Calculated properties

r²SCAN+rVV10 gives Bi2MgTiO6 in R3 an enthalpy of formation of -2.32 eV atom⁻¹. r2SCAN predicts that BaMg12Au6 in R-3m has an enthalpy of formation of -0.48 eV atom⁻¹.